DFT results

We ran PET-OMat-S (machine-learned potential) on NbOsSb in No. 216 and found that its longitudinal speed of sound in a polycrystal is 4.866 km/s, its transverse speed of sound in a polycrystal is 2.450 km/s and its elastic Debye temperature is 300.4 K.
We ran DFT (r2SCAN) on Al5P2As3 in No. 8 and found that its lattice constant a is 13.13 Å, its lattice constant b is 3.958 Å, its lattice constant c is 9.693 Å, its density is 3.195 g/cm³, its mean distance to the nearest neighbour is 2.399 Å and its β of the conventional cell is 119.5 °.
We ran DFT (LDA) on YAuSe2 in No. 166 and found that its lowest optical phonon at the zone centre (negative if imaginary) is 40.55 cm⁻¹.
When CoNiMn2 in P4/mmm is calculated with r2SCAN+rVV10, the density of states within about 0.4 eV of the Fermi level is 0.479 states/eV per atom, the spin polarisation near the Fermi level is 50.94 % and the largest spin moment on one atom is 3.475 μB.
When Eu2O2Se in P-3m1 (-1% uniaxial strain along [11-20]) is calculated with DFT (r2SCAN), the lowest optical phonon at the zone centre (negative if imaginary) is 98.19 cm⁻¹.
When Cu2HgGeS2Te2 in Fmm2 is calculated with DFT-PBEsol, the lowest optical phonon at the zone centre (negative if imaginary) is 26.30 cm⁻¹.
When SrCaSb in No. 139 (at 2 GPa) is calculated with DFT (r2SCAN), the lattice constant a is 4.802 Å, the lattice constant c is 17.09 Å, the density is 4.204 g/cm³, the mean distance to the nearest neighbour is 3.298 Å, the shortest distance from Ca to its first shell of neighbours is 3.285 Å and the longest distance from Ca to its first shell of neighbours is 3.827 Å.
We ran MGGAC on BeZn4S4Te in No. 160 (-2.4% uniaxial strain parallel to [11-20]) and found that its calculated smallest direct gap is 1.093 eV.
When Zn2GeSiN4 in No. 121 is calculated with DFT (r2SCAN), the volume is 11 Å³/atom.
When Ti2FeIr2PdAl2 in No. 115 ((001) plane strained biaxially by +2%, remaining dimensions unchanged) is calculated with SevenNet-l3i5 (machine-learned potential) (remark: without LO-TO splitting), the highest zone-center phonon frequency is 301 cm-1.
When NiLiZn5 in No. 123 is calculated with MACE-MPA-0 (machine-learned potential), the volume is 15 Å³/atom.
When MgIn2O4 in No. 63 is calculated with r2SCANh, the calculated smallest direct gap is 3.006 eV.